* (107) Zn3Ca2Ba2As3F5 surface (#129): DFT-r2SCAN ionization potential 3.4 eV
* Fe2Pd (I4/mmm): DFT-r2SCAN largest atomic moment 3.08 μB, magnetisation 1.88 T, size of the spin polarisation at Fermi level 72 %, lead of parallel spins over the best other order 10 meV per magnetic atom